DFT results

HSE06 gives the (11-20) facet of wurtzite AlN in P6_3mc (11.0 Å film) a calculated VBM–CBM gap of 4.2 eV. In the lab, bulk AlN (wurtzite, P63mc) shows a band gap of 6.2 eV (300 K, direct).

PBEsol predicts that the (010) facet of NiVTe4 in P2_1/m (3.6 Å film) has a calculated VBM–CBM gap of 0.2 eV.